Simulation summary

According to HSE06, the InAlSbAs(11$\bar{2}$0) surface in #156 (slab thickness = 4.3 Å) has an E$_{vac}$ − E$_{VBM}$ of 5.74 eV.